Calculated properties

insertion GeCl4(g) + SiCl2(g) → GeCl3SiCl3(g)
functional: ωB97X-D3(BJ)
Hirshfeld charge on the Ge in the product: 0.31 e
Hirshfeld charge on the Si in the product: 0.27 e